DFT results

Within DFT (r2SCAN), Heusler Co₂MnGe (-1.5% biaxial strain in the (001) plane) is found to have a mean atomic volume of 11.3 Å3/atom.
La2YGa [P4/mmm] (on the lattice of La2YSn) was studied in DFT (LDA) (remark: doubtful), where its electronic DOS in a window of about ±0.2 eV centered on the Fermi energy equals 1.205 states/eV per atom.
Within DFT (r2SCAN), Mg6PbO8 [Fm-3m] is found to have a mean atomic volume of 10.7 Å3/atom.
In₄Ba₃O₉ [R-3, No. 148] was studied in DFT (PBEsol), where its B_0 equals 117 GPa.
Zn₆Au₂CuNb₃ [Cmmm, No. 65] (-3.6% uniaxial strain along [010], other dimensions held) was studied in DFT (PBEsol), where its electronic DOS in a window of about ±0.4 eV centered on the Fermi energy equals 0.401 states/eV per atom and its uniaxial stress σ (positive in tension) equals -7.809 GPa.
LaCoGe [P4/nmm] was studied in BEEF-vdW, where its magnetic moment equals 0.23 Bohr magnetons per atom.
Within PET-OMat-S (machine-learned potential), GaHg₂AgSe₄ [I-42m, No. 121] is found to have a second-order elastic constant C44 of 22.34 GPa, a ν (Hill average) of 0.344, a polycrystalline longitudinal sound velocity of 3.161 km/s, a speed of sound (shear waves, polycrystal) of 1.542 km/s and a Debye temperature from elastic constants of 169.3 K.
Within DFT (PBEsol), Bi₂TaHf₃P₂ [P3m1, No. 156] is found to have a B_0 of 128 GPa.
Within DFT (r2SCAN), TaV2N3 [P4/mmm] (on the lattice of TaNb2N3) is found to have an electronic DOS in a window of about ±0.2 eV centered on the Fermi energy of 0.500 states/eV per atom, a spin polarization near E_F of 20.49 % and a maximum site-projected spin moment of 1.097 μ_B.
Within DFT (PBEsol), Ir₂AsPO₈ [Imm2, No. 44] (remark: doubtful) is found to have a max. Γ phonon freq. (computed cell) of 818.0 cm^-1.
Within PET-OMat-S (machine-learned potential), NaAsSe₂ [R-3m, No. 166] is found to have a formation energy of -0.51 eV per atom.
HfTa3CN3 [Pm-3m] was studied in DFT (PBEsol), where its electronic DOS in a window of about ±0.2 eV centered on the Fermi energy equals 0.386 states/eV per atom, its G_Hill equals 173.8 GPa, its isotropic Young's modulus in the Voigt–Reuss–Hill (VRH) scheme equals 445.4 GPa, its second-order elastic constant C11 equals 720.3 GPa, its second-order elastic constant C12 equals 149.0 GPa and its second-order elastic constant C44 equals 123.2 GPa.
Ba3Si5 [P-62m] (on the lattice of Sr3Si5) was studied in r²SCAN+D3(BJ), where its computed band gap equals 0.00 eV.
Y₃LaO₆ [Cm, No. 8] was studied in hybrid DFT (HSE06), where its mixing energy relative to Y₂O₃ and La₂O₃ in the C2/m structure equals 18.87 meV/atom.
Within DFT (PBEsol), ScPdAs [F-43m] (remark: without LO-TO splitting) is found to have a highest-frequency Γ mode without LO–TO splitting of 234 cm^-1.
FeAs2O [Pmc21] (-2.4% uniaxial strain along [100]) was studied in HSE06+D3(BJ), where its computed band gap equals 1.74 eV.